Calculated properties

Q: What does r²SCAN+rVV10 give for the reaction Hf(NMe2)3* + F* → Hf vacancy + HfF(NMe2)3(g) at a top Hf atom (originally bonded to 6 F; already out on the surface, 6.3 Å from its lattice site) on surface-fluorinated monoclinic HfO2(-111) (F coverage: 18.3 atoms/nm²) (in a rebuilt form of the surface, 1.31 nm² cell) (remark: not checked against measurements; the last uptake includes an O atom's return to its site; the surface has many rebuilt forms, and lower ones may exist; the surface is metastable, as it has a lower form)?
A: The E_des of the etch product is 2.84 eV.

Q: What does rev-vdW-DF2//r²SCAN+rVV10 give for the reaction Zr(PEt3)* + 4 F* → Zr vacancy + ZrF4(PEt3)(g) at a top Zr atom (originally bonded to 6 F) on ZrF4 (β polymorph), (100) surface (1.54 nm² cell) (remark: not checked against measurements)?
A: The E_des of the etch product is 3.30 eV.